Computed values

Formula & Space group & System & Theory & Result \\
\hline
PbMoO3Se & No. 38 & - & DFT-PBEsol & calculated band gap 0.00 eV \\
ordered Mg0.5Zn0.5O & No. 26 & ε_[100] = +0.8%, uniaxial & DFT-PBEsol & strain-induced change in total energy 0.263 meV per atom; longitudinal stress in uniaxial tension (+) or compression (−) 0.953 GPa \\